{"compound": "Na2LiP", "space_group": "P63/mmc", "method": "DFT (r2SCAN)", "per-atom electron population of the occupied P(3p) states": 4.8, "phosphorus 3p band centre (filled states only, valence band top at zero) [eV]": -1.05}
{"compound": "ZnMnBr4", "space_group": "R-3m", "method": "r2SCAN+U+rVV10", "per-atom electron population of the occupied Zn(3d) states": 10, "zinc 3d band centre (filled states only, valence band top at zero) [eV]": -5.99, "per-atom electron population of the occupied Mn(3d) states": 5.2, "manganese 3d band centre (filled states only, valence band top at zero) [eV]": -3.20, "per-atom electron population of the occupied Br(4p) states": 5.6, "bromine 4p band centre (filled states only, valence band top at zero) [eV]": -2.20}
{"compound": "CsRbKSb", "space_group": "P-3m1", "method": "r2SCAN+rVV10", "per-atom electron population of the occupied Cs(5p) states": 6.0, "cesium 5p band centre (filled states only, valence band top at zero) [eV]": -9.81, "per-atom electron population of the occupied Rb(4p) states": 6.0, "rubidium 4p band centre (filled states only, valence band top at zero) [eV]": -12.25, "per-atom electron population of the occupied K(3p) states": 6.0, "potassium 3p band centre (filled states only, valence band top at zero) [eV]": -14.80}
{"compound": "MgCuAuIn", "space_group": "F-43m", "method": "DFT (r2SCAN)", "per-atom electron population of the occupied In(5p) states": 3.1, "DOS-weighted average of E − EF over occupied In 5p states [eV]": -3.64}
{"compound": "Ca3PBr3", "space_group": "I4132", "method": "r2SCAN+rVV10", "per-atom electron population of the occupied P(3p) states": 5.0, "phosphorus 3p band centre (filled states only, valence band top at zero) [eV]": -0.58, "per-atom electron population of the occupied Br(4p) states": 5.7, "bromine 4p band centre (filled states only, valence band top at zero) [eV]": -3.46}
{"compound": "La2MnTaN5", "space_group": "Cmc21", "method": "DFT (r2SCAN)", "per-atom electron population of the occupied Ta(5d) states": 2.7, "DOS-weighted average of E − EF over occupied Ta 5d states [eV]": -4.72, "per-atom electron population of the occupied N(2p) states": 4.0, "DOS-weighted average of E − EF over occupied N 2p states [eV]": -4.01}
{"compound": "Sc10C3Sb4", "space_group": "I4/mmm", "method": "DFT (r2SCAN)", "per-atom electron population of the occupied Sc(3d) states": 1.9, "DOS-weighted average of E − EF over occupied Sc 3d states [eV]": -2.62, "per-atom electron population of the occupied C(2p) states": 3.5, "DOS-weighted average of E − EF over occupied C 2p states [eV]": -3.18, "per-atom electron population of the occupied Sb(5s) states": 1.6, "DOS-weighted average of E − EF over occupied Sb 5s states [eV]": -10.40}
{"compound": "Ce2SeF4", "space_group": "R-3m", "method": "r2SCAN+U", "per-atom electron population of the occupied F(2p) states": 5.5, "fluorine 2p band centre (filled states only, valence band top at zero) [eV]": -5.56}
{"compound": "La4AuTeSe2", "space_group": "P2/m", "method": "r2SCAN+rVV10", "per-atom electron population of the occupied La(5d) states": 2.2, "DOS-weighted average of E − EF over occupied La 5d states [eV]": -2.64, "per-atom electron population of the occupied La(4f) states": 0.2, "DOS-weighted average of E − EF over occupied La 4f states [eV]": -2.50, "per-atom electron population of the occupied Au(5d) states": 9.5, "DOS-weighted average of E − EF over occupied Au 5d states [eV]": -5.00}
{"compound": "NiAs-type RhTe", "method": "DFT (r2SCAN)", "per-atom electron population of the occupied Rh(4d) states": 8.3, "DOS-weighted average of E − EF over occupied Rh 4d states [eV]": -2.72, "per-atom electron population of the occupied Te(5s) states": 1.8, "DOS-weighted average of E − EF over occupied Te 5s states [eV]": -12.62, "per-atom electron population of the occupied Te(5p) states": 4.0, "DOS-weighted average of E − EF over occupied Te 5p states [eV]": -4.68}
{"compound": "LaY2In2", "space_group": "Cmcm", "method": "DFT (r2SCAN)", "per-atom electron population of the occupied In(5s) states": 1.2, "DOS-weighted average of E − EF over occupied In 5s states [eV]": -5.55, "per-atom electron population of the occupied In(5p) states": 2.2, "DOS-weighted average of E − EF over occupied In 5p states [eV]": -1.74}
{"compound": "Y2Zn5Al", "space_group": "Cmcm", "method": "DFT (r2SCAN)", "per-atom electron population of the occupied Y(4d) states": 2.6, "DOS-weighted average of E − EF over occupied Y 4d states [eV]": -1.90, "per-atom electron population of the occupied Zn(3d) states": 10, "DOS-weighted average of E − EF over occupied Zn 3d states [eV]": -7.37, "per-atom electron population of the occupied Al(3p) states": 3.0, "DOS-weighted average of E − EF over occupied Al 3p states [eV]": -1.99}
{"compound": "PaHCl6", "space_group": "P-1", "method": "r2SCAN+rVV10", "per-atom electron population of the occupied Pa(6d) states": 2.5, "per-atom electron population of the occupied Pa(5f) states": 1.6, "protactinium 5f band centre (filled states only, valence band top at zero) [eV]": -0.98, "per-atom electron population of the occupied H(1s) states": 0.5, "hydrogen 1s band centre (filled states only, valence band top at zero) [eV]": -5.41, "per-atom electron population of the occupied Cl(3p) states": 5.2}
{"compound": "LaAgGa", "space_group": "P-6m2", "method": "DFT (r2SCAN)", "per-atom electron population of the occupied Ga(4s) states": 1.3, "DOS-weighted average of E − EF over occupied Ga 4s states [eV]": -6.16, "per-atom electron population of the occupied Ga(4p) states": 2.3, "DOS-weighted average of E − EF over occupied Ga 4p states [eV]": -1.71}
{"compound": "Th2CuSi3", "space_group": "P-6m2", "method": "DFT (r2SCAN)", "per-atom electron population of the occupied Th(6d) states": 3.0, "DOS-weighted average of E − EF over occupied Th 6d states [eV]": -2.88, "per-atom electron population of the occupied Th(5f) states": 0.5, "DOS-weighted average of E − EF over occupied Th 5f states [eV]": -1.89, "per-atom electron population of the occupied Cu(3d) states": 9.6, "DOS-weighted average of E − EF over occupied Cu 3d states [eV]": -3.90}
{"compound": "Zr6Sn2P", "space_group": "P-62m", "method": "DFT (r2SCAN)", "per-atom electron population of the occupied Zr(4d) states": 3.1, "DOS-weighted average of E − EF over occupied Zr 4d states [eV]": -1.74, "per-atom electron population of the occupied Sn(5s) states": 1.3, "DOS-weighted average of E − EF over occupied Sn 5s states [eV]": -8.00, "per-atom electron population of the occupied Sn(5p) states": 3.0, "DOS-weighted average of E − EF over occupied Sn 5p states [eV]": -2.68}
{"compound": "CeRhAsN", "space_group": "P4/nmm", "method": "DFT (r2SCAN)", "per-atom electron population of the occupied Ce(5d) states": 1.7, "DOS-weighted average of E − EF over occupied Ce 5d states [eV]": -3.46, "per-atom electron population of the occupied Ce(4f) states": 1.0, "DOS-weighted average of E − EF over occupied Ce 4f states [eV]": -1.85, "per-atom electron population of the occupied Rh(4d) states": 8.2, "DOS-weighted average of E − EF over occupied Rh 4d states [eV]": -3.45}
{"compound": "Co4ZnGa11", "space_group": "P2/m", "method": "DFT (r2SCAN)", "per-atom electron population of the occupied Co(3d) states": 8.0, "DOS-weighted average of E − EF over occupied Co 3d states [eV]": -2.17, "per-atom electron population of the occupied Zn(3d) states": 9.9, "DOS-weighted average of E − EF over occupied Zn 3d states [eV]": -7.76, "per-atom electron population of the occupied Ga(4s) states": 1.1, "DOS-weighted average of E − EF over occupied Ga 4s states [eV]": -6.63}
{"compound": "Ba3PtIn3", "space_group": "C2/m", "method": "DFT (r2SCAN)", "per-atom electron population of the occupied In(5p) states": 2.6, "DOS-weighted average of E − EF over occupied In 5p states [eV]": -1.62}
{"compound": "HfCoSn", "space_group": "P-62m", "method": "DFT (r2SCAN)", "per-atom electron population of the occupied Hf(5d) states": 3.2, "DOS-weighted average of E − EF over occupied Hf 5d states [eV]": -2.66, "per-atom electron population of the occupied Co(3d) states": 7.9, "DOS-weighted average of E − EF over occupied Co 3d states [eV]": -2.11, "per-atom electron population of the occupied Sn(5s) states": 1.3, "DOS-weighted average of E − EF over occupied Sn 5s states [eV]": -8.59}
{"compound": "CuNb3Se6", "space_group": "P63/mcm", "method": "DFT (r2SCAN)", "per-atom electron population of the occupied Cu(3d) states": 9.7, "DOS-weighted average of E − EF over occupied Cu 3d states [eV]": -2.30, "per-atom electron population of the occupied Nb(4d) states": 4.2, "DOS-weighted average of E − EF over occupied Nb 4d states [eV]": -2.69, "per-atom electron population of the occupied Se(4p) states": 4.4, "DOS-weighted average of E − EF over occupied Se 4p states [eV]": -3.40}
{"compound": "AcGaRuO6", "space_group": "P-31c", "method": "DFT (r2SCAN)", "per-atom electron population of the occupied Ac(5f) states": 0.4, "actinium 5f band centre (filled states only, valence band top at zero) [eV]": -2.63, "per-atom electron population of the occupied Ru(4d) states": 5.4, "ruthenium 4d band centre (filled states only, valence band top at zero) [eV]": -4.66, "per-atom electron population of the occupied O(2p) states": 4.7, "oxygen 2p band centre (filled states only, valence band top at zero) [eV]": -2.76}
{"compound": "Sc4Rh2Pd3", "space_group": "P-3m1", "method": "DFT (r2SCAN)", "per-atom electron population of the occupied Sc(3d) states": 1.7, "DOS-weighted average of E − EF over occupied Sc 3d states [eV]": -2.59, "per-atom electron population of the occupied Rh(4d) states": 8.5, "DOS-weighted average of E − EF over occupied Rh 4d states [eV]": -2.64, "per-atom electron population of the occupied Pd(4d) states": 9.3, "DOS-weighted average of E − EF over occupied Pd 4d states [eV]": -3.43}
{"compound": "TlPu3O9", "space_group": "P-1", "method": "r2SCAN+U", "per-atom electron population of the occupied Tl(6s) states": 1.8, "thallium 6s band centre (filled states only, valence band top at zero) [eV]": -3.41, "per-atom electron population of the occupied Tl(6p) states": 0.4, "thallium 6p band centre (filled states only, valence band top at zero) [eV]": -2.98, "per-atom electron population of the occupied Pu(6d) states": 1.5, "plutonium 6d band centre (filled states only, valence band top at zero) [eV]": -3.93}
{"compound": "TiTa2Rh5", "space_group": "Pbam", "method": "DFT (r2SCAN)", "per-atom electron population of the occupied Ti(3d) states": 2.7, "DOS-weighted average of E − EF over occupied Ti 3d states [eV]": -3.03, "per-atom electron population of the occupied Ta(5d) states": 3.7, "DOS-weighted average of E − EF over occupied Ta 5d states [eV]": -3.78, "per-atom electron population of the occupied Rh(4d) states": 8.3, "DOS-weighted average of E − EF over occupied Rh 4d states [eV]": -3.49}
{"compound": "Cs3PbF6", "space_group": "P21/c", "method": "DFT (r2SCAN)", "per-atom electron population of the occupied F(2p) states": 5.7, "fluorine 2p band centre (filled states only, valence band top at zero) [eV]": -3.39}
{"compound": "HfZrAuIn", "space_group": "P4mm", "method": "DFT (r2SCAN)", "per-atom electron population of the occupied Hf(5d) states": 3.1, "DOS-weighted average of E − EF over occupied Hf 5d states [eV]": -2.19, "per-atom electron population of the occupied Zr(4d) states": 3.1, "DOS-weighted average of E − EF over occupied Zr 4d states [eV]": -1.81, "per-atom electron population of the occupied Au(5d) states": 9.5, "DOS-weighted average of E − EF over occupied Au 5d states [eV]": -5.32}
{"compound": "KCdAsO4", "space_group": "R-3", "method": "DFT (r2SCAN)", "per-atom electron population of the occupied K(3p) states": 6.0, "potassium 3p band centre (filled states only, valence band top at zero) [eV]": -11.23, "per-atom electron population of the occupied Cd(4d) states": 9.9, "cadmium 4d band centre (filled states only, valence band top at zero) [eV]": -6.08, "per-atom electron population of the occupied As(4s) states": 0.5, "arsenic 4s band centre (filled states only, valence band top at zero) [eV]": -7.98}
{"compound": "Sr2MgPtO6", "space_group": "Fm-3m", "method": "DFT (r2SCAN)", "per-atom electron population of the occupied Pt(5d) states": 7.0, "DOS-weighted average of E − EF over occupied Pt 5d states [eV]": -5.46, "per-atom electron population of the occupied O(2p) states": 5.1, "DOS-weighted average of E − EF over occupied O 2p states [eV]": -2.59}
{"compound": "Ba2CaAu2", "space_group": "P4/mbm", "method": "DFT (r2SCAN)", "per-atom electron population of the occupied Ba(5p) states": 6.0, "DOS-weighted average of E − EF over occupied Ba 5p states [eV]": -14.24, "per-atom electron population of the occupied Au(5d) states": 9.9, "DOS-weighted average of E − EF over occupied Au 5d states [eV]": -4.68}
{"compound": "Sr2RhPt3Ga4", "space_group": "P-4m2", "method": "DFT (r2SCAN)", "per-atom electron population of the occupied Rh(4d) states": 8.5, "DOS-weighted average of E − EF over occupied Rh 4d states [eV]": -2.35, "per-atom electron population of the occupied Pt(5d) states": 9.1, "DOS-weighted average of E − EF over occupied Pt 5d states [eV]": -3.62, "per-atom electron population of the occupied Ga(4s) states": 1.3, "DOS-weighted average of E − EF over occupied Ga 4s states [eV]": -6.71}
{"compound": "MgWPt6", "space_group": "P4/mmm", "method": "DFT (r2SCAN)", "per-atom electron population of the occupied W(5d) states": 4.7, "DOS-weighted average of E − EF over occupied W 5d states [eV]": -4.28, "per-atom electron population of the occupied Pt(5d) states": 9.0, "DOS-weighted average of E − EF over occupied Pt 5d states [eV]": -3.93}